Calculated properties

crystal & system & theory & remark & result \\
\hline
amorphous In-Zn oxide (In:Zn = 2:1) & O atom (bonded to 2 In and 2 Zn at 2.00 to 2.23 Å), defect-free, quenched sample 7 & r2SCAN & such values missed their lab check; a learned potential made the glass & ¹⁷O C_Q -2.64 MHz; quadrupole asymmetry parameter η 0.84 \\
non-crystalline In–Ga–Zn oxide with [In]:[Ga]:[Zn] = 2:1:2 & O atom (bonded to 1 In, 1 Ga and 1 Zn; 3.42 Å from the defect) at an O vacancy holding one H (charge +1; as H on metal; the missing O was bonded to 1 In and 3 Zn; nearest metals Zn at 1.9 Å, Zn at 2.3 Å, Zn at 2.5 Å, In at 2.8 Å and Zn at 3.8 Å) & r2SCAN & such values missed their lab check; a learned potential made the glass & ¹⁷O C_Q 5.16 MHz; quadrupole asymmetry parameter η 0.06 \\
amorphous In-Ga oxide (In:Ga = 2:1) & O atom (bonded to 2 In and 1 Ga; to 2 In and 2 Ga without the defect; 2.49 Å from the defect) at interstitial H (charge -1; as H on metal; nearest metals Ga at 1.6 Å, In at 2.3 Å, In at 2.9 Å, In at 3.5 Å and In at 3.6 Å) & HSE06 on r²SCAN geometries & such values missed their lab check; a learned potential made the glass; usually not the lowest form at this charge; includes a lasting rearrangement of the glass & ¹⁷O C_Q 4.83 MHz \\
non-crystalline In–Ga–Zn oxide with [In]:[Ga]:[Zn] = 3:2:1 & O atom (bonded to 2 In, 1 Ga and 1 Zn; 3.54 Å from the defect) at an O vacancy (charge 0; the missing O was bonded to 2 In, 1 Ga and 1 Zn; nearest metals In at 1.7 Å, Ga at 1.8 Å, Zn at 2.2 Å, In at 2.4 Å and In at 3.4 Å) & HSE06 on r²SCAN geometries & such values missed their lab check; a learned potential made the glass & ¹⁷O C_Q 2.73 MHz \\
amorphous In-Ga-Zn oxide (In:Ga:Zn = 2:1:3) & O atom (bonded to 2 Ga and 1 Zn at 1.84 to 1.97 Å), defect-free, quenched sample 5 & r2SCAN & such values missed their lab check; a learned potential made the glass & ¹⁷O C_Q 3.07 MHz; quadrupole asymmetry parameter η 0.89 \\
amorphous In-Ga-Zn oxide (In:Ga:Zn = 2:3:1) & O atom (bonded to 1 In, 1 Ga and 1 Zn; 3.54 Å from the defect) at interstitial H (charge +1; as a hydroxyl; nearest metals Ga at 2.5 Å, Zn at 2.6 Å, Zn at 2.8 Å, In at 2.9 Å and In at 2.9 Å) & r2SCAN & such values missed their lab check; a learned potential made the glass & ¹⁷O C_Q 5.33 MHz; quadrupole asymmetry parameter η 0.66 \\
non-crystalline In–Ga–Zn oxide with [In]:[Ga]:[Zn] = 1:4:1 & O atom (bonded to 3 Ga at 1.85 to 2.06 Å), defect-free, melt-quenched sample 7 & r2SCAN & such values missed their lab check; a learned potential made the glass & ¹⁷O C_Q 5.09 MHz; quadrupole asymmetry parameter η 0.79 \\
amorphous In-Ga oxide (In:Ga = 1:5) & O atom (bonded to 4 Ga at 1.86 to 2.30 Å), defect-free, quenched sample 4 & HSE06 on r²SCAN geometries & such values missed their lab check; a learned potential made the glass & ¹⁷O C_Q -3.26 MHz \\